DFT results

Ta2NbWMo2 in Cmmm / MACE-MPA-0 (machine-learned potential) / ΔEf: -0.14 eV atom⁻¹
Sr2Fe2OS2Br2 in I4/mmm / r²SCAN+rVV10 / ΔEf: -1.57 eV atom⁻¹
AgRhPbS4 in Imma / r²SCAN+rVV10+SOC (remark: doubtful: it includes the strain energy of another functional's geometry) / ΔEf: -0.43 eV atom⁻¹
Zn2Sn2S3Se in R3m / PBEsol / ΔEf: -0.46 eV atom⁻¹
SrCuSn in P4/nmm / LDA / ΔEf: -0.44 eV atom⁻¹
Na2Al2STeSe2 in C2 / vdW-DF-cx (remark: doubtful: it includes the strain energy of another functional's geometry) / ΔEf: -1.00 eV atom⁻¹
vacancy-ordered double perovskite cesium titanium bromide / HSE06 / ΔEf: -1.74 eV atom⁻¹ [experiment: formation enthalpy = -1553 kJ/mol, or -1.788 eV/atom]
ZrNb3C4 in Pmmm / PET-OMat-S (machine-learned potential) / ΔEf: -0.63 eV atom⁻¹
Ga2SeI4 in I4/mmm / PBEsol / ΔEf: -0.29 eV atom⁻¹
Sr2Zn3HgAl4 in Amm2 / r²SCAN / ΔEf: -0.34 eV atom⁻¹
YPt2Ag in I4/mmm / BEEF-vdW / ΔEf: -0.78 eV atom⁻¹
In4As3Bi in P-43m / PBEsol / ΔEf: -0.10 eV atom⁻¹
IrCuAl2 in P63mc / HSE06 / ΔEf: -0.62 eV atom⁻¹
Ca4BiS2Br in I4/mmm / r²SCAN / ΔEf: -1.92 eV atom⁻¹
Pb5Mg2S5Se2 in R3m / MACE-MPA-0 (machine-learned potential) / ΔEf: -0.73 eV atom⁻¹
Bi2InSbSe6 in Pm / LDA / ΔEf: -0.30 eV atom⁻¹